## WN2 (P-6m2, #187)
PBEsol results
static εr: 13.7

## ordered Ba0.5Sr0.5CO3 (Pm, #6)
LDA results
electron band mass: 1.30 m_e